First-principles data

| formula | space group | case | theory | remark | Bader charge of the Ta atom in charge state +5 [e] |
|---|---|---|---|---|---|
| arsenic selenide | C2/m | Ta at an interstitial site (Ta(i)) | r²SCAN+rVV10 | the guest may have taken a host atom's site | 1.95 |